Simulation summary

Task: estimate the PBEsol result for In2AlGaSe4 (P1, triclinic).
Answer: mean bond length at the Ga site for 4-fold coordination 2.432 Å